* CaAuAl2 (space group Cmcm), Pb substituting for Al, 1 in 16: DFT-HSE06 ΔE_sub 0.6 eV